The (111) surface of MnPd15AsS15 [P1, triclinic] was studied in r2SCAN, where its surface energy γ equals 0.77 J/m^2.

The (331) surface of MgNiIn [F-43m, cubic] (NM calculation) was studied in r2SCAN, where its surface energy γ equals 1.04 J/m^2.

The (310) surface of AgCdIn2V3O12 [C2/c] was studied in r2SCAN, where its surface energy γ equals 0.63 J/m^2.

The (101) surface of BaAu [Cmcm, orthorhombic] was studied in r2SCAN, where its surface energy γ equals 0.48 J/m^2.

Within r²SCAN+D4, the (0001) surface of ScBr2 [P6_3/mmc, hexagonal] is found to have a surface energy γ of 0.10 J/m^2.

The (001) surface of AgMg2InS4 [Cm] was studied in r2SCAN, where its surface energy γ equals 0.51 J/m^2.

Within r2SCAN, the (001) surface of Sc3Mo8N16 [P2/m, monoclinic] is found to have a surface energy γ of 1.85 J/m^2.

Within r²SCAN+rVV10, the (111) surface of (CO2)(TeF6)2 [C2/m, monoclinic] is found to have a surface energy γ of 0.12 J/m^2.

Within r²SCAN+rVV10, the (130) surface of Cu2Hg2CdBe3Al2Te10 [C2, monoclinic] is found to have a surface energy γ of 0.52 J/m^2.

The (21-30) surface of W(N3)6 [P-3, trigonal] was studied in r²SCAN+rVV10 (remark: perhaps lowered by a distortion), where its surface energy γ equals 0.12 J/m^2.

The (001) surface of Ba6Cu4Sc3InO10S4 [Amm2, orthorhombic] was studied in r2SCAN (remark: may be polar), where its surface energy γ equals 0.87 J/m^2.

Within r2SCAN, the (20-21) surface of Co3GeSi2 [P6/mmm, hexagonal] (NM calculation) is found to have a surface energy γ of 2.07 J/m^2.

Within r2SCAN, the (20-21) surface of Zr2AlN MAX phase is found to have a surface energy γ of 1.73 J/m^2.

Within r2SCAN, the (102) surface of BaIrGa4 [Pmma] (remark: perhaps lowered by a distortion) is found to have a surface energy γ of 0.90 J/m^2.

The (101) surface of Ti4Ge3Sb5 [P-42m] was studied in r2SCAN, where its surface energy γ equals 0.99 J/m^2.

The (100) surface of Y2CdSe4 [Pnma, orthorhombic] was studied in r²SCAN+rVV10, where its surface energy γ equals 0.72 J/m^2.

The (110) surface of Li2BaGeTe4 [I-42m, tetragonal] was studied in r²SCAN+rVV10, where its surface energy γ equals 0.44 J/m^2.

The (10-10) surface of Cs13Pd5C12 [R-3, rhombohedral] was studied in r2SCAN (remark: may be polar), where its surface energy γ equals 0.19 J/m^2.

The (110) surface of Mg5N2Te2 [Pbam, orthorhombic] was studied in r²SCAN+rVV10, where its surface energy γ equals 0.77 J/m^2.

Within r²SCAN+rVV10, the (100) surface of Ca2MgTe3 [Cmc2_1, orthorhombic] is found to have a surface energy γ of 0.64 J/m^2.

Within r2SCAN, the (01-18) surface of SrTh3N4 [R-3m, rhombohedral] is found to have a surface energy γ of 0.96 J/m^2.

The (310) surface of Y5Ir4Ge10 [P4/mbm, tetragonal] was studied in r2SCAN, where its surface energy γ equals 1.42 J/m^2.

Within r2SCAN, the (101) surface of TiTaFeCoAs2 [Pmn21] (no spin) (remark: may be polar) is found to have a surface energy γ of 2.19 J/m^2.

The (110) surface of CaAuSb [F-43m, cubic] was studied in r2SCAN, where its surface energy γ equals 0.73 J/m^2.